## cubic Y$_{4}$O (space group Pm$\bar{3}$m), V$_{\mathrm{Y}}^{0}$ (14-fold site), supercell size: 35 atoms
DFT (LDA) results
near-Fermi-level density of states (DOS, window half-width ≈ 0.4 eV): 1.121 states/eV per atom